Computed values

OH-terminated α-cristobalite SiO2(101) with 4.9 single Si-OH groups per nm², band of the Si-O stretch of OH bonded to Si (mixed with the motion of the slab's own bonds; bend of OH bonded to Si; the higher in wavenumber of 2 such; 2 modes per cell) at the reacting site before the step O-MoCl4* + SiH4 → O-MoHCl3* + SiH3Cl (earlier: MoCl5 binds at O-H and loses Cl as HCl), 1.6 nm² cell
functional: r2SCAN+rVV10
remark: such values missed their lab check in r2SCAN+rVV10
harmonic wavenumber (intensity-weighted mean): 968 cm-1